First-principles data

TaOsB(111) surface [Pnma]; DFT-r2SCAN; work function 4.53 eV
Mg5Ag4Ga2 [Pbam], (110) surface; DFT-r2SCAN; work function 3.97 eV
Zr4NbGe3(111) surface [I4/mcm]; DFT-r2SCAN; work function 3.93 eV
AcSnGe [Imma], (001) surface; DFT-r2SCAN; work function 4.26 eV
Hf5TaC6(10-1) surface [C2/m]; DFT-r2SCAN; work function 3.72 eV
Th4Ge3Bi [Cmcm], (010) surface; r2SCAN+rVV10; work function 4.05 eV
Ti2Si(031) surface [Immm]; DFT-r2SCAN; work function 4.35 eV
VMo2Si6(310) surface [Immm]; DFT-r2SCAN; work function 4.05 eV
Ti2V4Ge3C4 [P-6m2], (0001) surface; DFT-r2SCAN; work function 5.56 eV
BaLaPd4GeSi3(113) surface [P4/mmm]; DFT-r2SCAN; work function 3.67 eV
HfTaBC(010) surface [Cmcm]; DFT-r2SCAN; work function 5.21 eV
cubic Zr2C [Fd-3m], (100) surface; DFT-r2SCAN; work function 3.52 eV
Nb4N5(0001) surface [P-6m2]; DFT-r2SCAN; work function 6.41 eV
Mg2CrN3(-111) surface [P-1]; DFT-r2SCAN; work function 3.75 eV
MgMo5Zn4Al10 [I4/m], (312) surface; DFT-r2SCAN; work function 4.40 eV
CsCl-type MgRh(310) surface [Pm-3m]; DFT-r2SCAN; work function 3.83 eV